DD-PBE0 predicts that H interstitial in amorphous InGaZnO4 (cooling rate 270 K/ps) (sample average, EF set to the CBM, μ = ½E(H2)) (remark: a learned potential made the glass; not checked against measurements) has a lowest defect formation energy over all sites, charge state +1 of -0.73 eV and a lowest formation energy over sites at charge -1, considering only hydride configurations at -1 of 0.12 eV.